First-principles data

Formula; Space group; System; Theory; Remark; Result
Ti2SiGe; C2/m; -; PET-OMAD-S (machine-learned potential); -; volume per atom 14.9 Å³ per atom
PbBrCl (lead bromochloride); -; atomically thin sheet; HSE06; -; theoretical energy band gap 3.82 eV
TiTaSi2; Immm, no. 71; (010) slab, 9.1 Å thin film; PBE; -; E_surf 1.37 J m⁻²
RbKZn2F6; Fm-3m; -; PET-MAD-S 1.6 (machine-learned potential); -; volume per atom 13.5 Å³ per atom
alpha-germanium telluride; R3m, no. 160; -; HSE06@PBE; -; theoretical minimum direct energy gap 1.020 eV
YCoGa5; P4/mmm, no. 123; -; r2SCAN; -; DOS near E_F (about ±0.4 eV) 0.319 states/eV per atom
CdHgSnS4; I-4; neutral Sn-on-Hg antisite, 35-atom cell; HSE06@PBE; -; "theoretical maximum bandgap in the neighbourhood of the Fermi energy 1.062 eV; theoretical occupied-unoccupied gap 1.062 eV"
Ga3PAsSb; P3m1, no. 156; (11-20) slab, 8.1 Å thin film; vdW-DF-cx; doubtful: it includes the strain energy of another functional's geometry; E_surf 0.66 J m⁻²
ordered Hf0.5Ti0.5O2; Pc, no. 7; (010) slab, 15.8 Å thin film; PBEsol; -; E_vac − E_CBM 4.81 eV
NbWSe4; Pmmn; sheet, 2 layers; LDA; -; DOS near E_F (about ±0.2 eV) 0.560 states/eV per atom
Zr2Nb3SiCN3; Cm, no. 8; -; MACE-MPA-0 (machine-learned potential); doubtful: it relaxed to a cell whose proportions differ from the given one's by over 8%; "Voigt–Reuss–Hill shear modulus 80.71 GPa; Young's modulus (Voigt–Reuss–Hill average) 215.0 GPa; largest normal-mode wavenumber at the simulation cell's Brillouin-zone center 546.1 cm^-1; energy relative to the composition-weighted average of Zr2Nb3C2N3 and Zr2Nb3Si2N3 in their Cm forms 117.0 meV/atom"
PbSnSSe; P3m1, no. 156; (11-20) slab, 8.2 Å thin film; PBEsol; -; E_vac − E_CBM 3.87 eV
ordered Mo0.5W0.5S2; C2/m, no. 12; atomically thin sheet, 1L; HSE06; -; ionization potential 6.24 eV
Sr4SeS3; Pm-3m; -; r2SCAN; -; "harmonic average of the effective mass of holes over crystal directions 0.527 m₀; energy relative to the composition-weighted average of SrSe and SrS in their Fm-3m forms 10.95 meV/atom"
Ga5P2As3; Cm; (010) surface, 3.9 Å film; PBEsol; -; E_vac − E_CBM 3.75 eV
GaAlO3; R-3; neutral Al-on-Ga antisite, 40-atom cell, from the pure elements; PBE; doubtful: it includes the strain energy of another functional's geometry; E_form -3.10 eV